orthorhombic Pd13In3 [Amm2], Zn incorporated on the In sublattice (next to 1 In and 11 Pd), 1-in-6 replacement; DFT (PBEsol); near-Fermi-level density of states (DOS, window half-width ≈ 0.4 eV) 0.879 states/eV per atom
tetragonal ordered HgS0.4Te0.6 [I-4m2]; HSE06 hybrid DFT; computed energy gap 0.0 eV
monoclinic ordered Sn0.25Ge0.75 [C2/m], neutral missing Ge atom (site 3 of 6), 32-atom host supercell; HSE06 hybrid DFT; computed highest occupied to lowest unoccupied eigenvalue gap 0.000 eV
tetragonal BaPtZn3 [I4mm], neutral missing Zn atom (4-fold site), 25-atom host supercell; HSE06 hybrid DFT; near-Fermi-level density of states (DOS, window half-width ≈ 0.4 eV) 0.401 states/eV per atom
MoIr3Al2 [P4/mmm], (101) surface, 13.8 Å film; DFT (PBEsol); near-Fermi-level density of states (DOS, window half-width ≈ 0.2 eV) 0.387 states/eV per atom
tetragonal ZrRhCuSi2(1 0 0) slab [I-4m2], 3.7 Å thick film; DFT (PBEsol); vacuum work function 4.5 eV
tetragonal CsTl2NbTe4 [I-42m]; SevenNet-l3i5 (machine-learned potential); minimum optical phonon frequency ω_min at the Γ point (imaginary modes negative) 14.37 cm⁻¹
cubic SiC2N4 [Pn-3m], Rh incorporated on the Si sublattice, 1-in-8 replacement; DFT (PBEsol); energy of substitution 7.9 eV